Calculated properties

According to r²SCAN+rVV10, α-In2Se3-type monolayer AlInS3 (S-Al-S-In-S, bottom to top) (reversed state with the fourfold cation uppermost, in-plane lattice held at the polar value, polar state having the fourfold cation beneath) (remark: not checked against measurements) has a total energy minus that of the polar structure of 309.00 meV per 5-atom cell and a change in electrostatic potential from the vacuum below to the vacuum above of 1.782 V.
At the r²SCAN+rVV10 level, single-layer GaInS2Se with the α-In2Se3 structure, layer sequence S–Ga–Se–In–S from the bottom (AbBaC-stacked and polar, strained to the lattice of the polar form, which has its tetrahedral metal below) (remark: not checked against measurements) shows a total energy minus that of the polar structure of -1.49 meV per 5-atom cell.
According to r²SCAN+rVV10, an α-In2Se3-type monolayer of In2Se2Te (Se-In-Se-In-Te from the bottom) (the polar form is the one with its fourfold metal below, in the reversed form with its fourfold metal above, on the polar form's lattice) (remark: not checked against measurements) has a total energy minus that of the polar structure of -1.90 meV per 5-atom cell and a change in electrostatic potential from the vacuum below to the vacuum above of 1.516 V.
According to LDA, monolayer In2Te3 in the α-In2Se3 structure (in a form with sixfold metals and the middle anion centred (AbCaB), on its own relaxed lattice) (remark: not checked against measurements; the gap closes away from the polar form, so it's sensitive to the k-mesh) has a total energy minus that of the polar structure of 27.08 meV per 5-atom cell.
According to r²SCAN+rVV10, an α-In2Se3-type monolayer of Al2SeTe2 (Se-Al-Te-Al-Te from the bottom) (reference: polar form with bottom tetrahedral metal, AbCaB configuration with both cations octahedral and the middle anion centred, at its own equilibrium lattice constant) (remark: not checked against measurements) has a total energy minus that of the polar structure of 183.99 meV per 5-atom cell.
At the PBEsol level, an α-In2Se3-type monolayer of GaInSSe2 (Se-Ga-S-In-Se from the bottom) (the polar form is the one with its fourfold metal below, in the reversed form with its fourfold metal above, on the polar form's lattice) (remark: not checked against measurements) shows a total energy minus that of the polar structure of 482.00 meV per 5-atom cell and a change in electrostatic potential from the vacuum below to the vacuum above of 1.164 V.
According to HSE06 on r²SCAN+rVV10 geometries, Al2SSe2 monolayer, α-In2Se3 structure, selenium-aluminum-sulfur-aluminum-selenium from the bottom (AbCaB stacking with sixfold metals and central anion centred, polar-form lattice) (remark: not checked against measurements) has a total energy minus that of the polar structure of 467.10 meV per 5-atom cell.
According to r2SCAN, monolayer Al2O3 in the α-In2Se3 structure (in a form that is polar, but stacked as AbBaC, on the polar form's lattice) (remark: not checked against measurements) has a total energy minus that of the polar structure of 6.60 meV per 5-atom cell.
According to r2SCAN, In2SeTe2 monolayer, α-In2Se3 structure, tellurium-indium-selenium-indium-tellurium from the bottom (in a form with sixfold metals and the middle anion centred (AbCaB), on its own relaxed lattice) (remark: not checked against measurements) has a total energy minus that of the polar structure of 357.38 meV per 5-atom cell.
According to PBEsol, an α-In2Se3-type monolayer of Ga2O3 (in a form that is polar, but stacked as AbBaC, on its own relaxed lattice) (remark: not checked against measurements) has a total energy minus that of the polar structure of 3.63 meV per 5-atom cell.
According to PBEsol, an α-In2Se3-type monolayer of AlInS2Se (S-Al-Se-In-S from the bottom) (the polar form is the one with its fourfold metal below, in a form with the polarity reversed, on its own relaxed lattice) (remark: not checked against measurements) has a total energy minus that of the polar structure of -47.61 meV per 5-atom cell.
At the r²SCAN+rVV10 level, an α-In2Se3-type monolayer of AlGaSe3 (Se-Al-Se-Ga-Se from the bottom) (the polar form is the one with its fourfold metal below, in the reversed form with its fourfold metal above, on the polar form's lattice) (remark: not checked against measurements) shows a total energy minus that of the polar structure of -330.70 meV per 5-atom cell and a change in electrostatic potential from the vacuum below to the vacuum above of 1.749 V.
At the r²SCAN+rVV10 level, α-In2Se3-type monolayer GaInS3 (S-Ga-S-In-S, bottom to top) (reference: polar form with bottom tetrahedral metal, AbCaB configuration with both cations octahedral and the middle anion centred, at its own equilibrium lattice constant) (remark: not checked against measurements) shows a total energy minus that of the polar structure of 471.29 meV per 5-atom cell.